Calculated properties

With sX-LDA, we obtain for IrAsTe [Pmn21, #31] (remark: doubtful: the gap is so narrow that the bands may be crossed or inverted) a calculated band-gap energy of 0.06 eV.
With r²SCAN, we obtain for a (100) slab of intermetallic ZnIn5Ga4 [C2/m, #12] (d_slab = 8.4 Å) a calculated band-gap energy of 0.00 eV.
Calculations on Sr3Zn3Si2Ge [R32] with HSE06 yield a calculated band-gap energy of 0.00 eV.
Calculations on a (010) slab of titanium monosilicide [Cmcm, #63] (d_slab = 9.3 Å) with HSE12s yield a calculated band-gap energy of 0.00 eV. Experiment gives bulk TiSi (Pnma) a band gap of 0 eV (metallic, no gap).
Calculations on a (010) film of Ir2MnTe6 (about 8 Å thick (on the ordered crystal's own axes)) with LDA yield a calculated band-gap energy of 0.00 eV.
Calculations on a (101) slab of intermetallic Rh2In2Sn [P4/mbm, #127] (d_slab = 11.4 Å) with PBEsol yield a calculated band-gap energy of 0.00 eV.
With HSE12s, we obtain for intermetallic LaIrZn [Imma, #74] a calculated band-gap energy of 0.00 eV.
With PBEsol, we obtain for intermetallic AgCuIn4 [P4/mmm, #123] a calculated band-gap energy of 0.00 eV.
Calculations on a (001) slab of Pb2PdCl6 (lead palladium chloride) [P21/c, #14] (d_slab = 16.1 Å) with HISS+SOC yield a calculated band-gap energy of 3.51 eV.
With HSE06, we obtain for intermetallic Ni3Cu2Al3 [P-1, #2] a calculated band-gap energy of 0.00 eV.
Calculations on intermetallic CaMgAg4Au [I-4m2, #119] with LDA yield a calculated band-gap energy of 0.00 eV.
With MN15, we obtain for RbKTeBr4I2 [Cm, #8] a calculated band-gap energy of 3.91 eV.